First-principles data

DFT (r2SCAN) predicts that the TiSi2(001)/O/TiSi2(001) sandwich structure (C54 TiSi2, 15.3 O atoms per nm²) (order: bottom to top, close-packed rows: parallel, axis convention: a < b < c) (remark: an idealized interface; a lower structure may exist) has an areal Bader charge density of the O of -23.5 e/nm². DFT (r2SCAN) predicts that the hcp Ru(0001) / 15.8 O atoms per nm² / hcp Ru(0001) junction (listed from the bottom up, close-packed rows parallel) (remark: an idealized interface) has an areal Bader charge density of the O of -14.9 e/nm². DFT (r2SCAN) predicts that the bcc Mo(110)/O (21.4 atoms/nm²)/bcc Mo(110) interface (from bottom to top, no twist between close-packed directions) (remark: an idealized interface; a lower structure may exist) has an areal Bader charge density of the O of -24.4 e/nm². DFT (r2SCAN) predicts that the CsCl-type RhAl(110) / 3.2 O atoms per nm² / CsCl-type RhAl(110) junction (listed from the bottom up, close-packed rows parallel) (remark: an idealized interface) has an areal Bader charge density of the O of -5.2 e/nm². DFT (r2SCAN) gives the hcp Ru(0001) / 14.3 O atoms per nm² / CsCl-type RuAl(110) junction (bottom-to-top order, commensurate at 15:8 surface unit cells, ≤2% strain, close-packed directions aligned) (remark: an idealized interface; a lower structure may exist) an areal Bader charge density of the O of -23.5 e/nm². DFT (r2SCAN) predicts that the RuAl(110)/O/RuAl(110) sandwich (CsCl-type RuAl, 14.3 O atoms per nm²) (from bottom to top, no twist between close-packed directions) (remark: an idealized interface; a lower structure may exist) has an areal Bader charge density of the O of -25.1 e/nm². DFT (r2SCAN) predicts that the bcc W(110)/O (15.8 atoms/nm²)/bcc W(110) interface (from bottom to top, no twist between close-packed directions) (remark: an idealized interface) has an areal Bader charge density of the O of -19.0 e/nm². DFT (r2SCAN) predicts that the Rh-Rh contact between fcc (111) faces with interfacial O at 3.6 at/nm² (aligned leads with parallel close-packed rows, layers given bottom to top) (remark: an idealized interface) has an areal Bader charge density of the O of -2.8 e/nm². DFT (r2SCAN) predicts that the bcc Mo(110) / 29 O atoms per nm² / hcp Ru(0001) junction (listed from the bottom up, matched at 14:15 surface cells, strained by up to 1.4%, each crystal's close-packed rows turned from the last one's by 11°) (remark: an idealized interface; a lower structure may exist) has an areal Bader charge density of the O of -32.0 e/nm². DFT (r2SCAN) gives the C40 VSi2(0001) / 2.8 O atoms per nm² / C40 VSi2(0001) junction (listed from the bottom up, close-packed rows parallel) (remark: an idealized interface) an areal Bader charge density of the O of -4.7 e/nm². DFT (r2SCAN) gives the D022 Al3Nb(112) / 2.4 O atoms per nm² / D022 Al3Nb(112) junction (aligned leads with parallel close-packed rows, layers given bottom to top) (remark: an idealized interface) an areal Bader charge density of the O of -4.4 e/nm². DFT (r2SCAN) predicts that the junction of (110)-oriented bcc tungsten and (111)-oriented fcc copper with 15.1 atoms of oxygen per nm² between them (sequence from the lowest layer up, 14:18 near-coincidence of surface cells, strains within 1.3%, 6° rotation between one crystal's close-packed rows and the next's) (remark: an idealized interface) has an areal Bader charge density of the O of -17.5 e/nm².